Simulation summary

[r²SCAN+rVV10] C15H11BF2N2 (C2/c): mean Bader effective charge QB of C = 0.10 e, mean Bader effective charge QB of H = 0.08 e, mean Bader effective charge QB of B = 2.43 e, mean Bader effective charge QB of N = -1.54 e, mean Bader effective charge QB of F = -0.86 e
[r²SCAN] dhcp Co (P63/mmc): mean Bader effective charge QB of Co = 0.00 e
[r²SCAN] Mg2PdAu5 (Pbam): mean Bader effective charge QB of Mg = 1.64 e, mean Bader effective charge QB of Pd = -0.39 e, mean Bader effective charge QB of Au = -0.58 e
[r²SCAN+rVV10] Y4As2TeSe (P2/m): mean Bader effective charge QB of Y = 1.75 e, mean Bader effective charge QB of As = -2.00 e, mean Bader effective charge QB of Te = -1.46 e, mean Bader effective charge QB of Se = -1.52 e
[r²SCAN+rVV10] FrCeAuSe3 (Cmcm): mean Bader effective charge QB of Fr = 0.81 e, mean Bader effective charge QB of Ce = 1.83 e, mean Bader effective charge QB of Au = -0.15 e, mean Bader effective charge QB of Se = -0.83 e
[r²SCAN+rVV10] Ag2PoBr8 (C2/m): mean Bader effective charge QB of Ag = 0.51 e, mean Bader effective charge QB of Po = 1.64 e, mean Bader effective charge QB of Br = -0.33 e
[r²SCAN] PdIr5S8 (F-43m): mean Bader effective charge QB of Pd = 0.25 e, mean Bader effective charge QB of Ir = 0.54 e, mean Bader effective charge QB of S = -0.37 e
[r²SCAN] Fe4Si (I4/m): mean Bader effective charge QB of Fe = 0.07 e, mean Bader effective charge QB of Si = -0.30 e
[r²SCAN+rVV10] RbPbMgCl6 (P-31c): mean Bader effective charge QB of Rb = 0.89 e, mean Bader effective charge QB of Pb = 1.50 e, mean Bader effective charge QB of Mg = 1.74 e, mean Bader effective charge QB of Cl = -0.69 e
[r²SCAN+rVV10] Ba2ZnAs2 (Cmc21): mean Bader effective charge QB of Ba = 1.31 e, mean Bader effective charge QB of Zn = 0.31 e, mean Bader effective charge QB of As = -1.47 e
[r²SCAN] SrLa2PtO5 (P4/mbm): mean Bader effective charge QB of Sr = 1.64 e, mean Bader effective charge QB of La = 2.07 e, mean Bader effective charge QB of Pt = 0.69 e, mean Bader effective charge QB of O = -1.29 e
[r²SCAN] YSn5 (Pmmn): mean Bader effective charge QB of Y = 1.53 e, mean Bader effective charge QB of Sn = -0.31 e
[r²SCAN] Cs2Al2O(AsO4)2 (P-1): mean Bader effective charge QB of Cs = 0.90 e, mean Bader effective charge QB of Al = 2.58 e, mean Bader effective charge QB of As = 2.85 e, mean Bader effective charge QB of O = -1.41 e
[r²SCAN] Pd3ZnIn2 (P4/mmm): mean Bader effective charge QB of Pd = -0.57 e, mean Bader effective charge QB of Zn = 0.46 e, mean Bader effective charge QB of In = 0.63 e
[r²SCAN] SrAg2In2 (C2/m): mean Bader effective charge QB of Sr = 1.43 e, mean Bader effective charge QB of Ag = -0.60 e, mean Bader effective charge QB of In = -0.12 e
[r²SCAN] SrBi3Ru4O14 (C2): mean Bader effective charge QB of Sr = 1.63 e, mean Bader effective charge QB of Bi = 2.00 e, mean Bader effective charge QB of Ru = 1.93 e, mean Bader effective charge QB of O = -1.10 e
[r²SCAN+rVV10] Cs3Pb2I4Cl3 (Imm2): mean Bader effective charge QB of Cs = 0.86 e, mean Bader effective charge QB of Pb = 1.16 e, mean Bader effective charge QB of I = -0.66 e, mean Bader effective charge QB of Cl = -0.74 e
[r²SCAN+rVV10] Dy6FeTe2 (P-62m): mean Bader effective charge QB of Dy = 0.93 e, mean Bader effective charge QB of Fe = -2.23 e, mean Bader effective charge QB of Te = -1.69 e
[r²SCAN] LaRuIn4 (Cmcm): mean Bader effective charge QB of La = 1.42 e, mean Bader effective charge QB of Ru = -1.02 e, mean Bader effective charge QB of In = -0.10 e
[r²SCAN] YPd6P4 (P-6m2): mean Bader effective charge QB of Y = 1.81 e, mean Bader effective charge QB of Pd = -0.09 e, mean Bader effective charge QB of P = -0.32 e
[r²SCAN] La3Rh4Ga2 (C2/m): mean Bader effective charge QB of La = 1.39 e, mean Bader effective charge QB of Rh = -1.06 e, mean Bader effective charge QB of Ga = 0.04 e
[r²SCAN+rVV10] Rb2PbCeSe4 (P2/m): mean Bader effective charge QB of Rb = 0.79 e, mean Bader effective charge QB of Pb = 0.96 e, mean Bader effective charge QB of Ce = 1.86 e, mean Bader effective charge QB of Se = -1.10 e
[r²SCAN] Ba4SnSb (I41/amd): mean Bader effective charge QB of Ba = 1.15 e, mean Bader effective charge QB of Sn = -2.48 e, mean Bader effective charge QB of Sb = -2.13 e
[r²SCAN] Ba2HfTaS6 (R-3m): mean Bader effective charge QB of Ba = 1.58 e, mean Bader effective charge QB of Hf = 2.11 e, mean Bader effective charge QB of Ta = 2.04 e, mean Bader effective charge QB of S = -1.22 e